Computed values

compound; case; method; remark; mean bond length of O bound to 4 cations (at the surface) [Å]; mean Bader charge of O bound to 4 cations (at the surface) [e]
theta-Al2O3 (001) slab model (space group C2/m, 6 cation layers, no substrate); indexed on a 11.8 × 2.9 × 5.6 Å cell, bare; r2SCAN+rVV10; not checked against measurements; 1.98; -1.68